Calculated properties

WRu3O8 (Cmmm, No. 65) by PBEsol => average DOS within approximately ±0.4 eV of the Fermi level 0.513 states/eV per atom
cubic RbPbI3 (Pm-3m) by MS2 => formation energy from the elements -1.10 eV per atom
Hf2Rh3Zn3 (P4mm), +1.5% biaxial strain in the (001) plane, other dimensions held by PBE => average DOS within approximately ±0.2 eV of the Fermi level 0.471 states/eV per atom, strain energy E_s 6.298 meV per atom, average in-plane stress (σ_xx + σ_yy)/2 (tensile > 0) 4.284 GPa
Pb2SSe (P4/mmm, No. 123), -1% [001] uniaxial strain by PBEsol => lowest ω_opt(Γ) (< 0 if imaginary) 15.27 cm^-1
Ba2TiPbO6 (Fm-3m, No. 225) by PBE => formation energy from the elements -2.38 eV per atom
Ti2Si3C5 (P3m1, No. 156), +2.4% [1-100] uniaxial strain by PBEsol (remark: doubtful) => hole effective mass (harmonic mean over directions) 0.683 m_e
In3AlPSb3 (R3m, No. 160) by PET-OMat-S (machine-learned potential) => modulus of rigidity (Hill average) 10.95 GPa, aggregate Young's modulus Y (VRH) 30.71 GPa, single-crystal elastic constant C11 74.94 GPa, single-crystal elastic constant C12 49.09 GPa, single-crystal elastic constant C13 39.18 GPa, single-crystal elastic constant C33 68.04 GPa
CrPtS4 (P2/m, No. 10), (100) plane strained biaxially by +1% by rVV10 => longest Cr bond length in the first coordination shell 2.412 Å, strain component in the direction normal to (100) -1.040 %
HfSn2SSe5, isolated sheet, ε_xx = +1%, other strain components zero, x ∥ shortest lattice vector by PBE (remark: doubtful) => electron affinity χ 5.64 eV
t-BaSnF4, (001) plane strained biaxially by -1.6% by HSE06 => calculated band gap 4.52 eV
YSc2N3 (P-3m1, No. 164) by SCAN => hole effective mass (harmonic mean over directions) 0.359 m_e
Cd2SSe (P3m1, No. 156), +1% [0001] uniaxial strain by HSE06 => calculated band gap 1.76 eV
CoI2 (P-3m1) by LDA => calculated band gap 0.00 eV
Cu2NiSn (Amm2, No. 38), +2.4% [010] uniaxial strain by PBE => average DOS within approximately ±0.2 eV of the Fermi level 0.448 states/eV per atom
PdCu2 (P-3m1, No. 164) by PBE => average DOS within approximately ±0.2 eV of the Fermi level 0.411 states/eV per atom, average Fermi velocity 7.248 10⁵ m/s
YScGaN3 (P3m1, No. 156), cell parameters taken from YScInN3 by GW (G0W0 from PBE) => calculated E_g (direct) 2.509 eV